gas-phase dissociative ionization e⁻ + HNsBu2 → CH3CH2CH(CH3)NH⁺ (rearranged) + CH3CHCH2CH3 + 2 e⁻, parent molecule: di-sec-butylamine; r2SCAN-D4//ωB97X-D3(BJ); 0 K thermochemical threshold energy: 7.81 eV
gas-phase dissociative ionization e⁻ + Mo(iPr)F5 → Mo(iPr)F4 + F⁺ + 2 e⁻; PBE0-D3(BJ)//ωB97X-D3(BJ) (remark: not checked against measurements); 0 K thermochemical threshold energy: 20.70 eV
the gas-phase dissociative electron attachment e⁻ + BCl(NH2)2 → B(NH2)2⁻ + Cl; ωB97M-V//ωB97X-D3(BJ) (remark: not checked against measurements); 0 K thermochemical threshold energy: 5.34 eV
electron-impact dissociative attachment of CFBr$_{2}$I gas forming CFBr$_{2}$ and I⁻; ωB97M-V//ωB97X-D3(BJ) (remark: not checked against measurements); 0 K thermochemical threshold energy: -1.10 eV
appearance of Cl⁺ from gaseous Si(CF$_{3}$)Cl$_{3}$ under electron impact (co-products: Si(CF$_{3}$)Cl$_{2}$ + 2 e⁻); CCSD(T)//ωB97X-D3(BJ) (remark: not checked against measurements); 0 K thermochemical threshold energy: 17.65 eV
the gas-phase dissociative ionization e⁻ + SiF(OH) → SiF + OH⁺ + 2 e⁻; r2SCAN-D4//ωB97X-D3(BJ) (remark: not checked against measurements); 0 K thermochemical threshold energy: 18.35 eV
appearance of Cl⁺ from gaseous SnCl$_{4}$(OH$_{2}$) under electron impact (co-products: SnCl$_{3}$(OH$_{2}$) + 2 e⁻); ωB97M-V//ωB97X-D3(BJ) (remark: not checked against measurements); 0 K thermochemical threshold energy: 16.46 eV
gas-phase dissociative ionization e⁻ + AsMe2(iPr) → AsMe2 + iPr⁺ + 2 e⁻; PBE0-D3(BJ)//ωB97X-D3(BJ) (remark: not checked against measurements); 0 K thermochemical threshold energy: 9.80 eV
the gas-phase dissociative ionization e⁻ + PdI → Pd + I⁺ + 2 e⁻; PBE0-D3(BJ)//ωB97X-D3(BJ) (remark: not checked against measurements; includes a large, rough spin-orbit shift); 0 K thermochemical threshold energy: 12.56 eV
dissociative electron attachment to gas-phase PHBr$_{2}$ yielding PHBr⁻ + Br; CCSD(T)//ωB97X-D3(BJ) (remark: not checked against measurements); 0 K thermochemical threshold energy: 1.02 eV
electron-induced dipolar dissociation of gaseous TaO(OH)$_{2}$ into O⁻ and Ta(OH)$_{2}$⁺; PBE0-D3(BJ)//ωB97X-D3(BJ) (remark: not checked against measurements; a ground state's spin is unsure); 0 K thermochemical threshold energy: 13.30 eV
gas-phase electron-impact dissociative ionization NbCl + e⁻ → Cl⁺ + Nb + 2e⁻; r2SCAN-D4//ωB97X-D3(BJ) (remark: not checked against measurements); 0 K thermochemical threshold energy: 17.54 eV
dissociative (e,2e) reaction of gas-phase SbCl yielding Sb⁺ and atomic Cl; PBE0-D3(BJ)//ωB97X-D3(BJ) (remark: not checked against measurements; an atom's spin-orbit lowering may be too small); 0 K thermochemical threshold energy: 11.92 eV
fragmentation of an isolated PtBr(CO)$_{2}$ molecule into PtBr(CO)⁻ and CO upon electron attachment; CCSD(T)//ωB97X-D3(BJ) (remark: not checked against measurements); 0 K thermochemical threshold energy: -2.75 eV
Te⁻ formation from gaseous Te(SH) by electron attachment with loss of neutral SH; CCSD(T)//ωB97X-D3(BJ) (remark: not checked against measurements); 0 K thermochemical threshold energy: 0.32 eV
the gas-phase dissociative ionization e⁻ + InMe2(NSi2H6) → InMe2⁺ + NSi2H6 + 2 e⁻; B2GP-PLYP-D3(BJ)//ωB97X-D3(BJ) (remark: not checked against measurements); 0 K thermochemical threshold energy: 9.60 eV
gas-phase ion-pair formation e⁻ + nPrCOOH → CH3CH2CH2CO2⁺ (as loosely held pieces) + H⁻ + e⁻, parent molecule: butyric acid; PBE0-D3(BJ)//ωB97X-D3(BJ) (remark: not checked against measurements); 0 K thermochemical threshold energy: 10.29 eV
the gas-phase dissociative ionization e⁻ + Zr(OEt) → Zr⁺ + OEt + 2 e⁻; PBE0-D3(BJ)//ωB97X-D3(BJ) (remark: not checked against measurements; an atom's spin-orbit lowering may be too small; a structure keeps a stray imaginary mode); 0 K thermochemical threshold energy: 11.02 eV
the gas-phase ion-pair formation e⁻ + Ta(O)Me → TaMe⁺ + O⁻ + e⁻; ωB97M-V//ωB97X-D3(BJ) (remark: not checked against measurements; spin-contaminated); 0 K thermochemical threshold energy: 13.34 eV
gas-phase dissociative electron attachment e⁻ + Al(dmae) → Al⁻ + dmae, dmae: 2-dimethylaminoethoxo; PBE0-D3(BJ)//ωB97X-D3(BJ) (remark: not checked against measurements); 0 K thermochemical threshold energy: 4.51 eV
electron-induced dipolar dissociation of gaseous RhOCl$_{2}$ into Cl⁻ and RhOCl⁺; r2SCAN-D4//ωB97X-D3(BJ) (remark: not checked against measurements; a ground state's spin is unsure); 0 K thermochemical threshold energy: 9.41 eV
gas-phase dissociative electron attachment e⁻ + HNMe2 → CH2NHMe + H⁻, parent molecule: dimethylamine; B2GP-PLYP-D3(BJ)//ωB97X-D3(BJ) (remark: not checked against measurements); 0 K thermochemical threshold energy: 3.30 eV
gas-phase dissociative electron attachment e⁻ + HfF3(NMe2) → HfF2(NMe2)⁻ + F; PBE0-D3(BJ)//ωB97X-D3(BJ) (remark: not checked against measurements); 0 K thermochemical threshold energy: 6.06 eV
electron-induced cleavage of a free Ru(C$_{2}$H$_{4}$)(CO) molecule into neutral Ru(C$_{2}$H$_{4}$), the CO⁺ fragment ion and 2 outgoing electrons; r2SCAN-D4//ωB97X-D3(BJ) (remark: not checked against measurements; a ground state's spin is unsure); 0 K thermochemical threshold energy: 16.15 eV
the gas-phase dissociative ionization e⁻ + CuCl → Cu⁺ + Cl + 2 e⁻; r2SCAN-D4//ωB97X-D3(BJ) (remark: not checked against measurements); 0 K thermochemical threshold energy: 12.04 eV
the gas-phase dissociative electron attachment e⁻ + Mo(NtBu)2F2 → Mo(NtBu)F2⁻ + NtBu; B2GP-PLYP-D3(BJ)//ωB97X-D3(BJ) (remark: not checked against measurements); 0 K thermochemical threshold energy: 3.89 eV
the gas-phase dissociative ionization e⁻ + RuH2Cl → RuH2⁺ (rearranged) + Cl + 2 e⁻; B2GP-PLYP-D3(BJ)//ωB97X-D3(BJ) (remark: not checked against measurements; a species has a lower, rearranged form); 0 K thermochemical threshold energy: 10.75 eV
the gas-phase dissociative ionization e⁻ + GeMe3(NHMe) → GeMe2(NHMe) + CH3⁺ + 2 e⁻; r2SCAN-D4//ωB97X-D3(BJ) (remark: not checked against measurements); 0 K thermochemical threshold energy: 13.14 eV
the gas-phase ion-pair formation e⁻ + AlH2(OiPr) → AlH2⁻ + OiPr⁺ (rearranged) + e⁻; r2SCAN-D4//ωB97X-D3(BJ) (remark: not checked against measurements); 0 K thermochemical threshold energy: 9.48 eV
gas-phase dissociative ionization e⁻ + AlH2Et → AlHEt + H⁺ + 2 e⁻; CCSD(T)//ωB97X-D3(BJ) (remark: not checked against measurements); 0 K thermochemical threshold energy: 17.20 eV
the gas-phase dissociative ionization e⁻ + SiF2(OiPr) → SiF(OiPr) + F⁺ + 2 e⁻; r2SCAN-D4//ωB97X-D3(BJ) (remark: not checked against measurements); 0 K thermochemical threshold energy: 22.29 eV
gas-phase dissociative ionization e⁻ + TaCl2(OMe) → TaCl(OMe)⁺ + Cl + 2 e⁻; PBE0-D3(BJ)//ωB97X-D3(BJ) (remark: not checked against measurements); 0 K thermochemical threshold energy: 11.82 eV